First-principles data

With TASK, we obtain for Fe on In's site near the interface of amorphous HfO2 on amorphous In2O3 (3.0 Å into the amorphous In2O3 from interface 1) (remark: one site in one model; a metastable level in HSE06; the glass itself may hold the carrier; includes a wider rearrangement of the stack; involves a charge at which the stack's own anions bond to each other) a (+2/+1) charge transition level above the a-In2O3 VBM of 1.03 eV.